formula	space group	system	functional	remark	result
hexagonal Os	P6$_3$/mmc, hexagonal	freestanding (11$\bar{2}$0) thin film (t = 3.01 nm), 22-atomic-layer film with current flowing along [0001] at 300 K	RPBE on rescaled r2SCAN geometries	not checked against measurements; functionals differ widely on its moments	ballistic conductance per width (Fermi level shifted by -0.2 eV) 39.4 G₀/nm; ballistic conductance per width (Fermi level shifted by -0.1 eV) 37.9 G₀/nm; ballistic conductance per width (Fermi level shifted by +0.1 eV) 38.7 G₀/nm; ballistic conductance per width (Fermi level shifted by +0.2 eV) 37.4 G₀/nm
amorphous In-Ga mixed oxide with a molar In-to-Ga ratio of 1:2	-	O atom (bonded to 3 In and 1 Ga; 3.70 Å from the defect) at interstitial H (charge -1; as H on metal; nearest metals Ga at 1.7 Å, In at 1.9 Å, Ga at 3.1 Å, Ga at 3.2 Å and In at 3.2 Å)	r²SCAN	such values missed their lab check; a learned potential made the glass; usually not the lowest form at this charge; includes a lasting rearrangement of the glass	quadrupole coupling C_Q of ¹⁷O 1.93 MHz; field-gradient asymmetry η 0.67
a bilayer of α-In2Se3-type In2S3 (fourfold side up) on α-In2Se3-type In2S3 (fourfold side down) in AbBcA BaCcB stacking	-	at -4% biaxial strain, sites lettered from the bottom, anions in capitals	rev-vdW-DF2 with spin-orbit coupling	not checked against measurements; a layer's own planes slip at some shifts, so it may keep its form only by symmetry	mean electrostatic potential at the upper layer's atoms minus the lower's 12.6 mV
amorphous In-Ga-Zn-O (In:Ga:Zn = 2:1:2)	-	O atom (bonded to 3 In and 1 Zn; 3.13 Å from the defect) at interstitial H (charge -1; as a hydroxyl; nearest metals Zn at 2.6 Å, In at 2.6 Å, In at 2.9 Å, In at 2.9 Å and In at 3.0 Å)	r²SCAN	such values missed their lab check; a learned potential made the glass; it may ionize in a larger cell; metals trap two of the electrons, and in HSE06 such forms are almost never as stable as charge +1	quadrupole coupling C_Q of ¹⁷O 2.67 MHz; field-gradient asymmetry η 0.62
gas-phase ion-pair formation e⁻ + Sc(OH)(OiPr)2 → Sc(OiPr)2⁺ + OH⁻ + e⁻	-	-	ωB97M-V//ωB97X-D3(BJ)	not checked against measurements	thermochemical threshold energy at 0 K 9.21 eV
Si vacancy near the interface of nitrided SiO$_2$ on the polar faces of 4H-SiC	-	5.8 Å into the 4H-SiC from interface 1, the Si face, (0001), of 4H-SiC against nitrided SiO2, at a site bonded to 4 C	TASK	one site in one model; the defect moves or rebonds away from this site; the same calculation in HSE06 missed its lab check	effective correlation energy U (charge -1) 0.86 eV
unsupported (101) nanosheet comprising 4 cationic layers of orthorhombic Pca21-HfO$_2$	-	polar along c, 1×2 lateral cell, O²⁻ excess on the positive face and equal deficit on the negative face, each 1 per 73 Å²	PBEsol on r2SCAN+rVV10 geometries	not checked against measurements; the bare film is only metastable; it may have no barrier to the lower form; only metastable	energy change from the bare film (per pair of charges put on the faces, negative if favorable) -0.580 eV
amorphous Ga2O3	-	interstitial H (charge -1)	r²SCAN	not checked against measurements; a learned potential made the glass; with the core hole its sign may differ; some sites aren't minima in HSE06; some sites include a lasting rearrangement of the glass; most sites probably have a lower form	scatter (1σ) of the initial-state O 1s binding-energy shift (among 33 sites, each averaged over the O within 4 Å of the defect, relative to the same atoms without it) 0.13 eV
the transition state of the gas-phase oxidative addition CuCp + SiH2Cl2 → Cu(SiH2Cl)CpCl	-	singlet path	ωB97X-D3(BJ)	-	Si-Cl distance (breaking bond) 2.30 Å; Si-Cl Mayer bond order (breaking bond) 0.61; Cu-Si distance (forming bond) 2.37 Å; Cu-Si Mayer bond order (forming bond) 0.47; Cu-Cl distance (forming bond) 2.14 Å; Cu-Cl Mayer bond order (forming bond) 0.68
Σ = 5 (310) symmetric tilt boundary about [001] in fcc copper decorated with substitutional silicon	-	uniaxial tensile strain along the GB normal at 0 K with fixed transverse dimensions, one silicon atom per 0.20 nm² of GB, bicrystal of 40 sites, 3.6 Å wide at its narrowest, 12 Å between GBs	r²SCAN	-	mean lateral stress (at the highest normal stress, tension positive) 10.1 GPa; shear stress on the boundary plane (at the highest normal stress) 0.6 GPa
trigonal Cu$_2$Al$_3$	P$\bar{3}$m1, trigonal	freestanding (10$\bar{1}$0) thin film (t = 0.43 nm), thickness 4 atomic layers, two Al-terminated surfaces, T = 300 K, I ∥ [1$\bar{2}$10]	r²SCAN	not checked against measurements	ballistic conductance per width 6.82 G₀/nm; ballistic conductance per cross-sectional area 1.24 ×10¹⁵ S/m²; ratio to the bulk's ballistic conductance per area 2.27; ratio to the bulk's conductivity (at the same constant relaxation time) 2.50
orthorhombic IrSi	Pnma, orthorhombic	iodine interstitial, lowest-energy site, I referenced to HI with H$_2$ as by-product	r2SCAN+rVV10 on rescaled r2SCAN geometries	not checked against measurements; the lowest interstitial has a host atom off its site, which may take a high barrier to reach; the small cell strains the interstitial, raising its energy	solution energy (without zero-point energy) 5.75 eV; solution energy (with zero-point energy from r2SCAN) 5.78 eV
bare wurtzite ZnO(10$\bar{1}$0)	-	ordered monolayer of the phosphonic acid C11H25O4P (R-PO(OH)2 → RPO3H* + H*, R = 11-hydroxyundecyl, H* on a surface anion), 3.98 × 10¹⁴ molecules/cm², 2 per cell	BEEF-vdW on rev-vdW-DF2 geometries	not checked against measurements; a proton has passed between the heads, so the equation gives their average form	reaction energy per molecule (from the uncoated surface and the gas, negative if favourable) -3.24 eV
m-ZrO$_2$	-	substitutional tantalum impurity at the zirconium site paired with a substitutional yttrium impurity at the zirconium site, minimum-energy configuration at every charge state	r²SCAN	not checked against measurements	relaxation volume (charge -1, Fermi level at the valence band top) 4.3 Å³; relaxation volume (charge -1, Fermi level at the conduction band bottom) 4.2 Å³
MoN	Pnma	Hf migration by the vacancy mechanism, on Mo's site, paired with a vacancy of Mo, axes b < c < a	r²SCAN	a structure wasn't relaxed in its final electronic state	Bader charge of Hf (in the lowest state) 2.22 e; magnetic moment of Hf (in the lowest state) 0 μB; relaxation volume (in the lowest state) -1.5 Å³; shortest Hf-N distance (in the lowest state) 2.14 Å
hydroxylated anatase TiO2(001), with 4.7 terminal OH per nm²	-	P atom (bonded to 3 O and C) of intact adsorbed BuPO3H2, coverage 0.78 per nm²	PBEsol ΔSCF on r2SCAN+rVV10 geometries	its lab check passed, but had no case like this; the real surface's full reconstruction is left out	core-level P 2p3/2 binding energy (from the vacuum level of the adsorbate-free surface, calibrated to one measured line) 138.83 eV
trigonal La$_2$O$_3$	P$\bar{3}$m1, trigonal	A-type, tensile strain applied along [2$\bar{1}$$\bar{1}$0], all other stresses kept at zero	r²SCAN	on a k-mesh that may miss the band edges; past the first instability in r2SCAN	theoretical band gap (at 22.5% tensile strain) 3.64 eV; theoretical band gap (at 25% tensile strain) 3.56 eV; theoretical band gap (at 27.5% tensile strain) 3.32 eV
a 3-atom Mo cluster on monolayer WS2	-	lowest form found, unreacted with the surface	rev-vdW-DF2	the same calculation in r2SCAN+rVV10 missed its lab check	binding energy per atom against isolated adatoms (positive if bound) 2.04 eV
elementary step Rh(MeNC(Me)NMe)(CO)$_2$* → Rh(CH$_3$NC(CH$_3$)NCH$_2$)(CO)$_2$* + H* on an O-precovered (10.2 nm⁻²) Rh(111) slab	-	1.57 nm² cell, Me-amd: N,N'-dimethylacetamidinate	RPBE//rev-vdW-DF2	the reactant is unbound in this method, so this means little	activation barrier from the adsorbed reactant 0.00 eV
Al(100) + 3.1 Br/nm² (adsorbed on the bare surface)	-	reaction HBr(g) → Br(surface) + 1/2 H2(g), 1.27 nm² surface cell	r2SCAN+rVV10	this method missed its lab check; a rebuilt layer, which a real surface needn't reach	mean reaction energy (from zero up to this coverage) -1.52 eV
AlAs	F-43m	recoiling Al atom, bonded to 4 As, 144-atom cell at 0 K, kicked along [-1 -0.72 0.65], 11° from pointing at a bonded neighbour, on a line that passes 0.5 Å from the As atom 2.4 Å ahead, one trajectory after a recoil of 22.6 eV	r2SCAN molecular dynamics	-	distance of the struck atom from its site (at 3.56 fs) 0.45 Å; distance of the struck atom from its site (at 5.43 fs) 0.67 Å; distance of the struck atom from its site (at 7.48 fs) 0.89 Å; distance of the struck atom from its site (at 11.64 fs) 1.15 Å; distance of the struck atom from its site (at 17 fs) 1.13 Å; distance of the struck atom from its site (at 25.15 fs) 1.09 Å
oxidation of the Si–Ge bond in the SiGe cluster model SiH$_2$F-GeH$_3$ by HO$_2$⁻ in water	-	explicit solvation by 3 extra H2O, etchant conc. 1 M, nonconcerted oxidation, alternate mechanism to the lowest found	ωB97M-V/SMD//B3LYP-D4	this method missed its lab check; rough, as a constrained structure stands in for a saddle; ωB97M-V's barriers for Ge and SiGe are far above those from measured etch rates	Gibbs energy barrier at 25 °C (largest rise from the reactants or any minimum reached first) 36.7 kJ/mol
GaN	-	substitutional indium impurity at the gallium site paired with a vacancy on the nitrogen sublattice, minimum-energy configuration at every charge state	HSE	not checked against measurements	change in formation energy at a hydrostatic volume change of -1.5% (charge 0) 78 meV; change in formation energy at a hydrostatic volume change of +1.5% (charge 0) -86 meV; change in formation energy at -2% biaxial strain in the (001) plane (charge 0) -63 meV; change in formation energy at -1% strain under uniaxial stress along [100] in the most favourable orientation (charge 0) -18 meV; change in formation energy at +1% strain under uniaxial stress along [100] in the most favourable orientation (charge 0) -14 meV
adsorbed SiHCl$_3$ on a NiSi(111) surface terminated by nickel and silicon and already carrying 1.9 acetylacetonate ligands per square nanometer	-	1.54 nm² cell, acac: acetylacetonate	RPBE//rev-vdW-DF2	the same calculation in rev-vdW-DF2 missed its lab check on clean surfaces	adsorption energy (negative if bound) 0.32 eV